Task: estimate the DFT (r2SCAN) result for Ni3Pt [I4/mmm].
Answer: reflectivity at 450 nm 70 %, reflectivity at 550 nm 69 %, reflectivity at 633 nm 69 % and reflectivity at 650 nm 70 %

Q: What does r2SCAN+U give for 4H hexagonal perovskite BaCrO$_3$?
A: The reflectivity at 450 nm is 15 %, the reflectivity at 550 nm is 12 %, the reflectivity at 633 nm is 13 % and the reflectivity at 650 nm is 12 %.

Task: estimate the DFT (r2SCAN) result for TaNiRuPd [Pmmm, no. 47].
Answer: reflectivity at 450 nm 63 %, reflectivity at 550 nm 64 %, reflectivity at 633 nm 64 % and reflectivity at 650 nm 64 %

Q: What does DFT (r2SCAN) give for BaNbS3 [P63/mmc]?
A: The reflectivity at 450 nm is 29 %, the reflectivity at 550 nm is 34 %, the reflectivity at 633 nm is 32 % and the reflectivity at 650 nm is 31 %.